Simulation summary

| Compound | Case | Theory | Remark | Specific resistance added to the clean boundary's [fΩ m²] | Specific resistance [fΩ m²] | Mean electron reflection probability (incident from the (3 -4 0) grain) [%] | Mean electron reflection probability (incident from the (2 -11 10) grain) [%] | Landauer conductance per area [×10¹⁵ S/m²] |
|---|---|---|---|---|---|---|---|---|
| interstitial S at the asymmetric 52.2° grain boundary (3 -4 0)/(2 -11 10) (Σ75) in bcc Mo | site ranked 13 of 93 from the most stable by a learned potential, 0.67 solute atoms per nm² | PBEsol + Landauer transport | the same calculation in r2SCAN missed its lab check on pure metals' clean boundaries | 0.019 | 0.925 | 53.3 | 52.6 | 0.5723 |